First-principles data

Calculations on Bi substituting for Nb (site 5 of 5) in Nb₅CrCN₅ (Pm) (1 in 10) with DFT-r2SCAN (remark: not the ground state) yield a density of states within about 0.4 eV of the Fermi level of 0.335 states/eV per atom, a spin polarisation near the Fermi level of 6.30 %, a net spin moment of the cell of 6.118 μB and a largest spin moment on one atom of 2.801 μB.
Calculations on Hf₆MnAs₂ (P-62m) with DFT-PBEsol yield a density of states within about 0.4 eV of the Fermi level of 0.804 states/eV per atom, a spin polarisation near the Fermi level of -0.69 % and a largest spin moment on one atom of 0.703 μB.
With DFT-PBEsol, we obtain for MnCr3Co4Ge4 (C2/m) a density of states within about 0.4 eV of the Fermi level of 0.952 states/eV per atom, a spin polarisation near the Fermi level of 15.51 %, a largest spin moment on one atom of 2.517 μB and an energy of mixing from MnCoGe and CrCoGe in the P63/mmc structure of -1.019 meV/atom.
Calculations on neutral Ni on the Pt site in HfPtNiZn (I-4m2) (32-atom cell) with HSE12 yield a density of states within about 0.4 eV of the Fermi level of 0.250 states/eV per atom.
With DFT-HSE06, we obtain for BaAuIn₂Si (I4mm) a density of states within about 0.4 eV of the Fermi level of 0.294 states/eV per atom.
Calculations on TaNbMoP₃ (P3m1) with SCAN yield a density of states within about 0.4 eV of the Fermi level of 0.343 states/eV per atom.
Calculations on Li substituting for Zn in NbPt9Zn2 (P4/mmm) (1 in 4) with r²SCAN+SOC yield a density of states within about 0.4 eV of the Fermi level of 0.633 states/eV per atom.
Calculations on P substituting for N (site 3 of 4) in NbW₄CN₄ (P3m1) (25% P) with DFT-PBEsol yield a density of states within about 0.4 eV of the Fermi level of 0.458 states/eV per atom.